First-principles data

With r2SCAN meta-GGA, we obtain for Ca₂InGa [P4/mmm] a states at the Fermi level of 0.41 per eV per atom. With r2SCAN meta-GGA, we obtain for Ni₃Zn₂Sn₂ [R3m] a permittivity at 633 nm (ε1) of -1.6 and a permittivity at 633 nm (ε2) of 11. Calculations on Bi₁₀Se₃ [R3̄m] with r²SCAN+rVV10 yield an electrons per atom (filled shells, Bi 6s) of 1.9, a band centre from the Fermi level (filled shells, Bi 6s) of -10.89 eV, an electrons per atom (filled shells, Bi 6p) of 2.9, a band centre from the Fermi level (filled shells, Bi 6p) of -2.83 eV, an electrons per atom (filled shells, Se 4p) of 4.5 and a band centre from the Fermi level (filled shells, Se 4p) of -3.42 eV. With r²SCAN shifted to the HSE06 gap, we obtain for Ac₆PuO₁₂ [R3̄] a refractive index at long wavelengths of 1.99, an electronic permittivity of 3.95, a refractive index at 589 nm of 2.04, a birefringence at long wavelengths of 0.035, a birefringence at 589 nm of 0.041 and an onset of direct absorption at 1 per μm of 3.37 eV. With r²SCAN+rVV10, we obtain for the 151Eu Mössbauer parameters of EuRe₂O₈ [P3̄m1] an isomer shift against EuF3 (Eu) of -10.3 mm/s, a quadrupole coupling (Eu) of 13.32 mm/s, a field gradient Vzz (Eu) of 10.6 ×10²¹ V/m² and a field gradient's asymmetry (Eu) of 0.00. Calculations on LiUSn₂S₅ [Cmc2₁] with r²SCAN+rVV10 yield a formation energy of -1.05 eV per atom. Calculations on Hf₂TiInC [P4/mmm] with r2SCAN meta-GGA yield a nearest neighbours (Ti–C) of 2.12 Å, a nearest neighbours (Hf–C) of 2.26 Å and a nearest neighbours (Hf–In) of 3.10 Å. Calculations on C₄H₁₀ClNO₃ [P2₁] with r²SCAN+rVV10 shifted to the HSE06 gap yield a refractive index at 589 nm (along a) of 1.51, a refractive index at 589 nm (perpendicular to the ab plane) of 1.54 and a refractive index at 589 nm (along b) of 1.57. Calculations on V₁₄Cr [P4₂/mnm] with r2SCAN meta-GGA yield a states at the Fermi level per eV per atom of its element (V 3d) of 0.64 and a states at the Fermi level per eV per atom of its element (Cr 3d) of 0.47. With r2SCAN meta-GGA, we obtain for HfNbCuSi₂ [C2/m] a formation energy of -0.65 eV per atom. Calculations on YCu₆Ga₄ [P6̄m2] with r2SCAN meta-GGA yield an electrons per atom (filled shells, Y 4d) of 2.3, a band centre from the Fermi level (filled shells, Y 4d) of -2.29 eV, an electrons per atom (filled shells, Cu 3d) of 9.7, a band centre from the Fermi level (filled shells, Cu 3d) of -3.41 eV, an electrons per atom (filled shells, Ga 4s) of 1.3 and a band centre from the Fermi level (filled shells, Ga 4s) of -6.89 eV. Calculations on Na₃Ba₃BiAs₂ [P6̄2m] with r²SCAN+rVV10 yield a distance to the next valence band of 0.07 eV. Calculations on HfSb₂ [P4/nmm] with r2SCAN meta-GGA yield a reflectance (450 nm) of 51 %, a reflectance (550 nm) of 57 %, a reflectance (633 nm) of 57 % and a reflectance (650 nm) of 57 %. Calculations on RbKAs₃ [Fmmm] with r2SCAN meta-GGA yield a r2SCAN gap without the coupling of 0.59 eV. With HSE06 hybrid DFT, we obtain for CuGeTeO₆ [C2/c] a sizes of the largest moments within atomic spheres (Cu) of 0.80 μB. With r2SCAN meta-GGA, we obtain for Ni₆Be₅B [Cmmm] a width of hyperbolic range of 0.00 eV and a mean interband ε2 from 800 to 2500 nm of 21. With r2SCAN meta-GGA, we obtain for Ba₅MgAg₂ [I4/mcm] a log moment slope with log volume of -0.12 and a hydrostatic bulk modulus of 16.1 GPa. Calculations on MgTiZn₂ [P4/mmm] with r2SCAN meta-GGA yield a wavelength (dip in reflectance) of 720 nm and a reflectance (dip in reflectance) of 50 %. Calculations on SrMg₄Pt [Pmma] with r2SCAN meta-GGA yield an elastic constant (C44) of 31.4 GPa, an elastic constant (C55) of 20.5 GPa and an elastic constant (C66) of 34.3 GPa. With r²SCAN+rVV10, we obtain for Cs₃La₃PuTe₈ [R3̄m] a magnetic moment of 0.00 μB per atom. With r2SCAN meta-GGA, we obtain for pre-perovskite PbTiO3 [I4/m] a distance to the next valence band of 0.57 eV. With r2SCAN meta-GGA, we obtain for Ti4GeC3 [P63/mmc] a states at the Fermi level of 0.30 per eV per atom. With r2SCAN meta-GGA, we obtain for Pt2Ga2Al [P-3m1] a wavelength (dip in reflectance) of 660 nm and a reflectance (dip in reflectance) of 42 %. Calculations on BaYAgTe₃ [P2₁/m] with r²SCAN+rVV10 yield an elastic constant (C46) of -1.1 GPa.